First-principles data

Compound & Case & Method & Voronoi atomic spin population ρ [electrons] \\
\hline
4H-silicon carbide & Mg replacing Si paired with Al replacing Si (MgSi–AlSi), 4H polytype, charge -1, spin 1, on the hexagonal site of Si and the quasi-cubic site of Si, about Cs symmetry, nucleus: C with 3 Si at 1.82 to 1.84 Å and 1 Mg at 2.08 Å, 3.4 Å from the atom with the most spin, mean of 2 alike & r²SCAN on HSE06 geometries & 0.114 \\